CsTi₂W₈Si₂₀N₄₀ (No. 6) was studied in r²SCAN, where its bulk modulus equals 74 GPa.